Formula & Space group & Theory & Wavenumber ν̃ of the most intense IR line [cm-1] & Intensity of the strongest IR band [km/mol] & Total IR intensity [km/mol] & Maximum polar-mode LO frequency ω_LO [cm-1] \\
\hline
CsSbO2 & C2/c & r²SCAN & 277 & 1147 & 2037 & 654 \\
Na3VO4·3H2O & R3 & r²SCAN & 3285 & 4772 & 15823 & 3333 \\
VMoO5 & P4/n & PBEsol+U & 826 & 4251 & 7128 & 1015 \\
NiInF6 & P-1 & r2SCAN+U and HSE06 & 583 & 547 & 2079 & 674 \\